{"compound": "dissociation of adsorbed CH3OH into CH2OH* and H* on Ir(211) bearing 1.6 hexafluoroacetylacetonate per nm²", "system": "1.82 nm² cell, hfac: hexafluoroacetylacetonate", "method": "rev-vdW-DF2", "C-H bond length in the transition state (breaking bond) [Å]": 1.43, "TS imaginary mode frequency with a frozen slab (absolute value) [cm^-1]": 734, "transition-state net Bader charge of the adsorbate [e]": 0.15, "ZPE difference between transition state and initial state [eV]": -0.15}
{"compound": "cyclo[C(CHCH2)CH(O)CHCHCH]* + * → cyclo[C(CHCH)CH(O)CHCHCH]* + H* over Rh(100)", "method": "rev-vdW-DF2", "C-H bond length in the transition state (breaking bond) [Å]": 1.62, "TS imaginary mode frequency with a frozen slab (absolute value) [cm^-1]": 785, "transition-state net Bader charge of the adsorbate [e]": -0.76, "ZPE difference between transition state and initial state [eV]": -0.14}